First-principles data

[HSE] AlN, Mg(Al)-Ca(Al), charge 0, spin 1, about Cs symmetry, nucleus: N with 3 Al at 1.92 to 1.94 Å and 1 Ca at 2.22 Å, with the most spin (remark: the ground state is unsure): isotropic ¹⁴N hyperfine coupling a = 11.9 MHz, axial ¹⁴N hyperfine coupling b (A∥ = a + 2b) = 17.7 MHz, quadrupole coupling eQVzz/h of ¹⁴N = 5.07 MHz, field-gradient asymmetry η = 0.00, net spin on the atom (in its Voronoi cell) = 0.749 electrons, net s spin on the atom (in its PAW sphere) = 0.018 electrons